First-principles data

Within DFT-PBEsol, hexagonal WZrC2 in P-6 (using the WTiC2 cell parameters) is found to have a near-Fermi-level density of states (DOS, window half-width ≈ 0.4 eV) of 0.510 states/eV per atom.
Within DFT-PBEsol, orthorhombic SrNi2Ge2 in Fmmm is found to have a near-Fermi-level density of states (DOS, window half-width ≈ 0.4 eV) of 0.646 states/eV per atom and a maximum zone-centre vibrational frequency of the computational cell of 254.5 cm^-1.
Within DFT-PBEsol, Nb4AgPd in Cmmm is found to have a near-Fermi-level density of states (DOS, window half-width ≈ 0.4 eV) of 0.665 states/eV per atom, a maximum zone-centre vibrational frequency of the computational cell of 244.3 cm^-1 and a mixing enthalpy with respect to Fmmm Nb2Pd and Fmmm Nb2Ag of -2.334 meV/atom.
monoclinic ScGa2 in P2_1/m was studied in MS-PBEl, where its near-Fermi-level density of states (DOS, window half-width ≈ 0.4 eV) equals 0.556 states/eV per atom.
hexagonal niobium ditelluride in P6_3/mmc was studied in optB88-vdW, where its near-Fermi-level density of states (DOS, window half-width ≈ 0.4 eV) equals 0.703 states/eV per atom.
monoclinic ordered In2.5Ga0.5Te2 in C2/m was studied in DFT-r2SCAN, where its near-Fermi-level density of states (DOS, window half-width ≈ 0.4 eV) equals 0.305 states/eV per atom, its maximum zone-centre vibrational frequency of the computational cell equals 121.1 cm^-1 and its mixing enthalpy with respect to R-3m In3Te2 and R-3m Ga3Te2 equals 4.661 meV/atom.
tetragonal ordered Zn0.5Cd0.5Ge0.5Si0.5As2 in I-4 was studied in DFT (LDA), where its near-Fermi-level density of states (DOS, window half-width ≈ 0.4 eV) equals 0.147 states/eV per atom, its maximum zone-centre vibrational frequency of the computational cell equals 386.4 cm^-1 and its mixing enthalpy with respect to I-42m Zn2GeSiAs4 and I-42m Cd2GeSiAs4 equals 4.214 meV/atom.
Ca3NbO4 in P2/c (on the lattice of Ca3VO4) was studied in DFT-PBEsol, where its near-Fermi-level density of states (DOS, window half-width ≈ 0.4 eV) equals 0.195 states/eV per atom.